CuScAsI (space group No. 164) by r2SCAN => optical permittivity ε_opt 9.84, lowest optical phonon frequency at Γ 24 cm-1, maximum zone-center phonon frequency with LO-TO splitting 277 cm-1, mean polar phonon frequency 152 cm-1